Cs3SiB11H2 (space group I4mm)
functional: r2SCAN+rVV10
Wulff area fraction of the main facet family: 84 %
particle elongation (Gibbs–Wulff construction): 1

Ti2Ta3Ni13Te2 (space group P-4m2, tetragonal)
functional: DFT-r2SCAN
net magnetic moment μ: 0.0 μB/atom

perovskite SrRhO3 (space group Pnma, orthorhombic), (210)-oriented surface
functional: DFT-r2SCAN
surface energy per unit area: 1.3 J/m^2

CdInPS (space group R3m, rhombohedral), (11-20)-oriented surface
functional: r2SCAN+rVV10
surface energy per unit area: 0.7 J/m^2

Al2VO4(PO4) (space group C2)
functional: DFT-r2SCAN
density ρ: 2.26 g/cm3
E_compound − E_competing phases: 31 meV per atom
E_coh per atom: 5.99 eV/atom

La3TiSb5 (space group P6_3/mcm, hexagonal)
functional: r2SCAN+rVV10
density ρ: 7.15 g/cm3
E_compound − E_competing phases: -17 meV per atom
E_coh per atom: 4.67 eV/atom
total DOS at the Fermi energy: 0.31 per eV per atom

Cu4Ga3BTe8 (space group C2, monoclinic)
functional: r2SCAN+rVV10
volume: 26 A^3/atom

InGeSiAs (space group Cc)
functional: DFT-r2SCAN
density ρ: 4.92 g/cm3
E_compound − E_competing phases: 102 meV per atom
E_coh per atom: 3.54 eV/atom

NiAg2Zn5 (space group Amm2, orthorhombic)
functional: DFT (LDA)
incompressibility: 138 GPa

CuGe (space group P2_13, cubic), (221)-oriented surface
functional: DFT-r2SCAN
remark: perhaps lowered by a distortion
surface energy per unit area: 0.2 J/m^2

BiTcO5 (space group P-1, triclinic)
functional: r2SCAN+rVV10
G: 14 GPa
elastic modulus: 36 GPa

Mg5TeSe4 (space group R3m, rhombohedral)
functional: HSE06+D3
computed direct gap Eg^dir: 2.34 eV
computed energy gap including spin-orbit interaction: 1.21 eV
density ρ: 4.60 g/cm3
E_compound − E_competing phases: 23 meV per atom